Calculated properties

Task: estimate the transition-state theory on rev-vdW-DF2//r2SCAN+rVV10 result for the reaction [C6H5N]H* + MoO2(acac)2 → [C6H5N]MoO2(acac)* + Hacac (MoO2(acac)2 = bis(acetylacetonato)dioxomolybdenum) at a full inhibitor layer of aniline (bound by aniline → C6H6N* + ½ H2; 4.5 per nm²), less one molecule per cell, on clean TiN(100) (1.78 nm² cell, gas at 10 Pa) (remark: not checked against measurements; from a constrained structure, not a true saddle; its electronic state is in doubt; the top may be a constrained point on the way into the layer; with estimated vibrations).
Answer: log10(r$_{net}$ / s⁻¹) per site at 150 °C, competing reactions neglected -2.4, log10(r$_{net}$ / s⁻¹) per site at 250 °C, competing reactions neglected -2.5 and log10(r$_{net}$ / s⁻¹) per site at 350 °C, competing reactions neglected -2.7

Q: What does transition-state theory on optB88-vdW//r2SCAN+rVV10 give for the reaction OH* + Si(OH)(OtBu)3 → C12H27O4Si* + H2O (Si(OH)(OtBu)3 = tris(tert-butoxy)(hydroxy)silane) at a full inhibitor layer of (dimethylamino)trimethylsilane (bound by SiMe3(NMe2) + H* → SiC3H9* + C2H7N; 2.8 per nm²), less one molecule per cell, on amorphous SiO2 with 4.1 OH per nm² (1.45 nm² cell, gas at 10 Pa) (remark: not checked against measurements; one patch of a glass that a learned potential made; the slab has a lower form; with estimated vibrations)?
A: The Arrhenius activation energy E$_a$ with the adsorbed state as initial state, T = 250 °C is 1.47 eV, the log10 of the rate constant from the adsorbed state in s⁻¹ at 250 °C is -1.7, the lg(k$_{rev}$/s⁻¹), T = 250 °C is 7.3, the Arrhenius activation energy for product desorption into the gas phase at 250 °C is 0.28 eV, the log10 k in s⁻¹ for the product desorption step at 250 °C is 9.4 and the log10 of the reactive sticking coefficient at 250 °C is -10.0.

Q: What does transition-state theory on rev-vdW-DF2//r2SCAN+rVV10 give for the reaction [C6H6N]H* + Ru(EtCp)2 → [C6H6N]Ru(EtCp)* + EtCpH (Ru(EtCp)2 = bis(ethylcyclopentadienyl)ruthenium) at a full inhibitor layer of aniline (bound by aniline → C6H6N* + ½ H2; 4.0 per nm²) on (0001)-oriented Ru with a (2×2) superstructure of hcp-bound O (one O per four surface Ru atoms) (1.76 nm² cell, gas at 10 Pa) (remark: not checked against measurements; from a constrained structure, not a true saddle; the final products' energy is unknown; with estimated vibrations)?
A: The log10(r$_{net}$ / s⁻¹) per site at 150 °C, competing reactions neglected is -56.3, the log10(r$_{net}$ / s⁻¹) per site at 250 °C, competing reactions neglected is -45.6 and the log10(r$_{net}$ / s⁻¹) per site at 350 °C, competing reactions neglected is -38.3.

Q: What does transition-state theory on ωB97M-V//r2SCAN+rVV10 give for the reaction HfCl4 → HfCl3* + Cl* at a full inhibitor layer of imidazole (bound by imidazole + OH* → C3H3N2* + H2O; 3.3 per nm²) on amorphous HfO$_2$ with 6.7×10¹⁴ OH/cm² (1.19 nm² cell, gas at 10 Pa) (remark: not checked against measurements; from a constrained structure, not a true saddle; one patch of a glass that a learned potential made; the product can fall back, so it assumes a further step that takes 1 s; with estimated vibrations)?
A: The log10(r$_{net}$ / s⁻¹) per site at 150 °C, competing reactions neglected is -2.5, the log10(r$_{net}$ / s⁻¹) per site at 250 °C, competing reactions neglected is -1.8 and the log10(r$_{net}$ / s⁻¹) per site at 350 °C, competing reactions neglected is -1.3.

Task: estimate the transition-state theory on r2SCAN+rVV10 result for MoCl5 adsorbed on Cu (100), bare (1.01 nm² cell).
Answer: E$_a$(molecular desorption, 250 °C) in the Arrhenius rate law 4.34 eV, log10 of the prefactor of molecular desorption in s⁻¹ at 250 °C 17.5, log10[k$_{des}$,mol (s⁻¹)] at 150 °C -34.2, log10[k$_{des}$,mol (s⁻¹)] at 250 °C -24.3, log10[k$_{des}$,mol (s⁻¹)] at 350 °C -17.6 and log10[k$_{des}$,mol (s⁻¹)] at 450 °C -12.8

Task: estimate the optB88-vdW//r2SCAN+rVV10 result for the reaction MoO2(acac)2 → C10H13MoO6* + H* (by C-H scission; MoO2(acac)2 = bis(acetylacetonato)dioxomolybdenum) at a full inhibitor layer of acetic acid (bound by AcOH → C2H3O2* + ½ H2; 7.4 per nm²), less one molecule per cell, on W (110), bare (1.48 nm² cell) (remark: not checked against measurements).
Answer: E$_{TS}$ relative to the separated reactants 0.89 eV, activation barrier relative to the adsorbed state 1.83 eV and inhibitor-induced shift in transition-state energy (inhibited minus uninhibited surface, each at its best site) 6.07 eV